formula	system	functional	remark	result
Si-site Mn at the commensurate tetragonal WSi2(110)/TiN(111) heterointerface, Ti-terminated on the TiN side	1 solute per 0.71 nm², 4:9 surface unit cell match, twist angle 0.2°, TiN strain 1.2% and 0.4%	r2SCAN	not checked against measurements; an idealized interface, with no sites tried inside the TiN; the conductor would break within itself first	free-surface segregation energy from a substitutional site in bulk WSi2 (negative if bound) (solute on the TiN fracture surface) 0.64 eV
C11b WSi2 with Al substituted on W sites at the (112)[1-10] symmetric tilt grain boundary	solute concentration at the boundary of 1 atom/0.82 nm²	r2SCAN	not checked against measurements	free-surface segregation energy from a substitutional site in bulk WSi2 (negative if bound) (solute at its most stable site on either fracture surface) -3.12 eV